DFT results

r2SCAN+rVV10 run on isolated TiO2(110) slab of 10 cation layers cleaved from bulk anatase (I41/amd), clean slab (remark: not checked against measurements) finished: σ_surf along the 5.34 Å cell vector (tension-positive convention) = -1.31 N/m, τ⊥ (surface stress normal to the 5.34 Å cell edge, tension positive) = 0.77 N/m, magnitude of the surface stress fxy (x along the 5.34 Å cell edge) = 0.94 N/m